According to HSEsol, NbMoWPt2Si6 [P1] (P1 order with 0% unlike pairs) (remark: doubtful: it includes the strain energy of another functional's geometry) has an energy relative to the Cm ordering of -3.627 meV atom⁻¹. According to PBEsol, La3SnN2 [I4/mmm] has an atomic volume of 23.8 Å3/atom. At the HSE06 level, TlSnSbBr6 [P312] ((0001) plane strained biaxially by -2.4%) shows a calculated bandgap energy of 2.68 eV. At the r²SCAN level, MnPdPtO6 [P312] shows a net spin moment of 0.33 μB/atom.